ωB97M-V//ωB97X-D3(BJ) predicts that gaseous InMe2(dmp) (name: (3-dimethylaminopropyl)dimethylindium (DADI)) has a C 2p component of the MO emptied upon vertical ionization of 71 %, an In 5p component of the MO emptied upon vertical ionization of 11 %, a H 1s component of the MO emptied upon vertical ionization of 8 %, a C 2s component of the MO emptied upon vertical ionization of 4 % and an RMS radius of the vertically ionized orbital of 2.0 Å.
ωB97M-V//ωB97X-D3(BJ) predicts that gaseous PdMe (name: methylpalladium) has a C 2p component of the MO emptied upon vertical ionization of 44 %, a Pd 4d component of the MO emptied upon vertical ionization of 34 %, a Pd 5s component of the MO emptied upon vertical ionization of 11 %, a share of the vertical-ionization hole orbital not accounted for by the isolated atoms' occupied shells of 9 % and an RMS radius of the vertically ionized orbital of 1.6 Å.